Q: What does hybrid DFT (HSE06) give for hexagonal In3CuRh2La3 (P-62m, #189)?
A: The computed electronic band gap is 0.0 eV.

Task: estimate the DFT (PBEsol) result for a (100) film of Mg4CuZn (about 13 Å thick, with Cd for the outermost Mg).
Answer: computed electronic band gap 0.0 eV